{"formula": "Ag", "case": "(10-10) film, about 7 Å thick, with In for the outermost Ag", "xc": "WC", "work function φ [eV]": 4.34}
{"formula": "CoNiB2", "sg": "C2/m", "case": "(100) surface, 3.6 Å film", "xc": "DFT-PBE", "work function φ [eV]": 4.99}
{"formula": "ordered Al0.625Ga0.375Te0.5Se0.5", "case": "neutral Ga on the Se site (site 1 of 3) in a sheet, simulation box of 32 atoms", "xc": "DFT-PBEsol", "remark": "doubtful", "work function φ [eV]": 4.73}
{"formula": "Au2BaO4Pb (0 1 0)", "sg": "C2/m", "case": "9.5 Å slab", "xc": "DFT-PBE", "remark": "doubtful", "work function φ [eV]": 4.65}
{"formula": "α-molybdenum disilicide (0 0 1)", "sg": "I4/mmm", "case": "11.7 Å slab", "xc": "DFT-PBEsol", "work function φ [eV]": 4.49, "observed": "MoSi2 (I4/mmm): work function 4.5 eV"}
{"formula": "CN2Ta2W (0 1 0)", "sg": "Amm2", "case": "18.4 Å slab", "xc": "DFT-PBEsol", "work function φ [eV]": 4.50}
{"formula": "HfS2Te", "sg": "P21/m", "case": "nanosheet, 1-layer", "xc": "PBE+D3(BJ)", "work function φ [eV]": 4.58}
{"formula": "full-Heusler GeLiPd2 (1 1 0)", "case": "6.4 Å slab", "xc": "DFT-PBEsol", "work function φ [eV]": 4.08}